Computed values

- RbBrF2 (P63/mmc, #194), -2% biaxial strain in the (0001) plane: AM05 strain-induced change in total energy 1.441 meV/atom, mean biaxial stress (tension positive) -0.423 GPa
- Ba4O3 (P-43m, #215), +3.6% biaxial strain in the (111) plane, other dimensions held: MACE-MPA-0 (machine-learned potential) strain-induced change in total energy 12.37 meV/atom, mean biaxial stress (tension positive) 1.552 GPa
- delafossite CuAlO2 (R-3m), -3% biaxial strain in the (11-20) plane, other dimensions held: PBEsol strain-induced change in total energy 33.49 meV/atom, mean biaxial stress (tension positive) -18.89 GPa
- carborundum (P42/mnm, #136), -3% uniaxial strain along [100]: r2SCAN strain-induced change in total energy 10.50 meV/atom, applied uniaxial stress (σ > 0 for tension) -10.25 GPa
- GaGeO3 (P-31m, #162), -3.6% uniaxial strain along [11-20], other dimensions held: SevenNet-0 (machine-learned potential) strain-induced change in total energy 11.79 meV/atom, applied uniaxial stress (σ > 0 for tension) -8.185 GPa
- Sr2HfPtO6 (C2/m, #12), -1.5% biaxial strain in the (001) plane: r2SCAN strain-induced change in total energy 4.773 meV/atom, mean biaxial stress (tension positive) -3.969 GPa
- Mg2SO (Cmmm, #65), +1.8% shear strain between [010] and [100]: OFR2 strain-induced change in total energy 0.201 meV/atom, shear stress τ 0.236 GPa
- Sb2SnSe5 (P1, #1), -1.6% biaxial strain in the (001) plane: SevenNet-l3i5+D3(BJ) (machine-learned potential) strain-induced change in total energy 1.088 meV/atom, mean biaxial stress (tension positive) -0.353 GPa
- CuPS3 (P42/mnm), +3.6% uniaxial strain along [001], other dimensions held: PBEsol strain-induced change in total energy 7.194 meV/atom, applied uniaxial stress (σ > 0 for tension) 3.123 GPa
- 1T-stannic sulfide, +3.6% shear strain between [0001] and [11-20]: r²SCAN+D3(BJ) strain-induced change in total energy 0.892 meV/atom, shear stress τ 0.341 GPa
- InGa2Al3Sb6 (P3m1, #156), +2% biaxial strain in the (11-20) plane: r²SCAN+SOC strain-induced change in total energy 8.184 meV/atom, mean biaxial stress (tension positive) 2.111 GPa
- 1T-hafnium(IV) selenide, +1.2% shear strain between [1-100] and [11-20]: rev-vdW-DF2 strain-induced change in total energy 0.528 meV/atom, shear stress τ 0.573 GPa
- Sc5Al2N7 (R-3m, #166), +1% biaxial strain in the (0001) plane: r2SCAN strain-induced change in total energy 3.513 meV/atom, mean biaxial stress (tension positive) 5.270 GPa
- ottemannite ditin trisulfide, -1% biaxial strain in the (001) plane: LDA strain-induced change in total energy 1.105 meV/atom, mean biaxial stress (tension positive) -0.830 GPa
- CuPt-ordered Ga0.5Al0.5As, +1.5% biaxial strain in the (0001) plane: r2SCAN strain-induced change in total energy 5.216 meV/atom, mean biaxial stress (tension positive) 2.450 GPa
- GaAlB2N4 (Cm, #8), -0.8% biaxial strain in the (100) plane: r2SCAN strain-induced change in total energy 2.230 meV/atom, mean biaxial stress (tension positive) -5.031 GPa
- MoIr3 (P63/mmc), -1.2% biaxial strain in the (11-20) plane: PET-MAD-S 1.6 (machine-learned potential) strain-induced change in total energy 7.866 meV/atom, mean biaxial stress (tension positive) -7.530 GPa
- Cd2Zn2S3Te (R3m, #160), -1% biaxial strain in the (0001) plane: r2SCAN strain-induced change in total energy 1.585 meV/atom, mean biaxial stress (tension positive) -1.044 GPa
- GaAl3SbAs3 (R3m, #160), -3.6% uniaxial strain along [1-100]: PET-OMAD-S (machine-learned potential) strain-induced change in total energy 8.540 meV/atom, applied uniaxial stress (σ > 0 for tension) -3.085 GPa
- In2Al5P3As4 (R3m, #160), -4.5% uniaxial strain along [0001]: PBEsol strain-induced change in total energy 18.12 meV/atom, applied uniaxial stress (σ > 0 for tension) -5.458 GPa
- gamma-germanium(II) telluride (Pnma, #62), +3% biaxial strain in the (001) plane, other dimensions held: rVV10 strain-induced change in total energy 11.35 meV/atom, mean biaxial stress (tension positive) 1.880 GPa
- barium aluminum tantalate (Fm-3m, #225), +1.5% uniaxial strain along [001]: PET-OMAD-S+D3(BJ) (machine-learned potential) strain-induced change in total energy 1.664 meV/atom, applied uniaxial stress (σ > 0 for tension) 2.827 GPa
- TiSiC2 (R3m), +1% biaxial strain in the (0001) plane: LDA strain-induced change in total energy 2.984 meV/atom, mean biaxial stress (tension positive) 4.168 GPa
- Cd2HgZnSe4 (Cm, #8), +0.8% biaxial strain in the (001) plane: LDA strain-induced change in total energy 0.689 meV/atom, mean biaxial stress (tension positive) 0.530 GPa
- MgHgZnSe3 (P3m1, #156), -3% biaxial strain in the (11-20) plane: r2SCAN strain-induced change in total energy 12.28 meV/atom, mean biaxial stress (tension positive) -2.470 GPa
- CsCl-type potassium hydride, +2.4% biaxial strain in the (001) plane: PET-OMat-S+D3(BJ) (machine-learned potential) strain-induced change in total energy 3.653 meV/atom, mean biaxial stress (tension positive) 1.242 GPa
- ordered Sr0.25Ca0.75S (P4/mmm, #123), -0.75% uniaxial strain along [110]: PET-OMat-S (machine-learned potential) strain-induced change in total energy 0.485 meV/atom, applied uniaxial stress (σ > 0 for tension) -0.861 GPa
- Cd2Zn4SeS5 (P1), +2% uniaxial strain along [001]: SevenNet-l3i5+D3(BJ) (machine-learned potential) strain-induced change in total energy 1.672 meV/atom, applied uniaxial stress (σ > 0 for tension) 1.250 GPa
- β-copper tetraiodomercurate, +3% uniaxial strain along [001]: PBEsol strain-induced change in total energy 1.401 meV/atom, applied uniaxial stress (σ > 0 for tension) 0.477 GPa
- HgZnCdSe3 (Cc), -2% uniaxial strain along [010]: PBEsol strain-induced change in total energy 1.769 meV/atom, applied uniaxial stress (σ > 0 for tension) -1.079 GPa
- InAl4P3As2 (Imm2, #44), -2.4% biaxial strain in the (001) plane: r2SCAN strain-induced change in total energy 10.28 meV/atom, mean biaxial stress (tension positive) -3.143 GPa
- MgCdZnO3 (P3m1, #156), -0.75% uniaxial strain along [1-100]: r²SCAN-L strain-induced change in total energy 0.246 meV/atom, applied uniaxial stress (σ > 0 for tension) -0.652 GPa